Crystal	Symmetry	Case	Method	Remark	Result
Ca1 Mn1 O7 P2(010) slab	P$\bar{1}$, triclinic	outermost layer 3 O, subsurface Ca, from the bulk band edges	HSE06	-	ionization energy 7.49 eV
bixbyite Dy$_{2}$O$_{3}$	-	interstitial cobalt, Δμ at the growth limit of lowest defect ΔH$_{f}$	r²SCAN with HSE06 band edges	-	defect formation enthalpy with the Fermi energy at midgap 2.52 eV
double perovskite Sr$_{2}$CuWO$_{6}$(001) slab	-	outermost layer a half-occupied layer of Sr, subsurface O	r2SCAN	-	surface formation energy 1.18 J m-2
wurtzite GaN	P63mc	C on N's site	HSE06	-	FWHM at room temperature of the luminescence from electron capture by a centre of charge 0 0.49 eV
Ca1 Ge1 Mg3 N4	Cm, monoclinic	calcium monovacancy	HSE06	-	(-/2-) level relative to the valence band maximum 1.06 eV; (-/2-) level's depth below the conduction band minimum 1.26 eV
ThCr2Si2-type BaRu$_{2}$As$_{2}$	-	isolated Ga solute atom	r2SCAN	it replaces As; with a chemical potential of -1.35 eV for the replaced atom	solution energy relative to the elemental solute 0.04 eV
Ge1 O3 Sn1(110) slab	P2$_{1}$/c, monoclinic	outermost layer Sn, subsurface 2 O, from the bulk band edges	HSE06	-	ionization energy 5.32 eV
Cu1 Nd1 S3 Sr1(100) slab	Pnma, orthorhombic	outermost layer S, subsurface Nd and S	r2SCAN	4f levels left out	height of occupied surface states above the valence-band maximum (VBM) 0.31 eV; directionally averaged tensile surface stress -0.1 N/m
beta-Li$_{3}$TaO$_{4}$	-	antisite tantalum on the lithium sublattice, 8f site at (0.04, 0.1, 0.13)	r²SCAN with HSE06 band edges	further charges may be stable	(0/-) level relative to the valence band maximum 5.05 eV; (0/-) level's depth below the conduction band minimum 1.17 eV; (-/2-) level relative to the valence band maximum 5.54 eV; (-/2-) level's depth below the conduction band minimum 0.67 eV; (2-/3-) level relative to the valence band maximum 5.67 eV; (2-/3-) level's depth below the conduction band minimum 0.55 eV
UMn2	Fd-3m	(110) surface, ending in UMn over Mn and, on the other side, ending in Mn over UMn	r2SCAN	-	average surface energy of the two slab faces 1.72 J m-2; isotropic part of the mean tensile surface stress 0.6 N/m
Au2 Y3(100) slab	P4/mbm, tetragonal	outermost layer Y, subsurface Au and, on the other side, outermost layer Au, subsurface Y	r2SCAN	-	average surface energy of the two slab faces 1.16 J m-2; isotropic part of the mean tensile surface stress 0.5 N/m
zircon-type LuVO4	I41/amd	V on Lu's site	r²SCAN with HSE06 band edges	-	(2+/+) level relative to the valence band maximum 1.46 eV; (2+/+) level's depth below the conduction band minimum 3.02 eV; (+/0) level relative to the valence band maximum 2.19 eV; (+/0) level's depth below the conduction band minimum 2.29 eV; (0/-) level relative to the valence band maximum 3.85 eV; (0/-) level's depth below the conduction band minimum 0.63 eV